Computed values

Within PBEsol on HSE06 geometries, Pt on Ti's site in rutile TiO2 (space group P42/mnm) (charge -1, spin 1/2, about D2h symmetry, nucleus: Ti with 6 O at 1.88 to 1.99 Å, 3.58 Å from the atom with the most spin, mean of 4 alike) (remark: hardly checked against measurements for such a metal; the orbital term is left out, and may be large) is found to have an axial ⁴⁷Ti hyperfine coupling b (A∥ = a + 2b) of 1.72 MHz.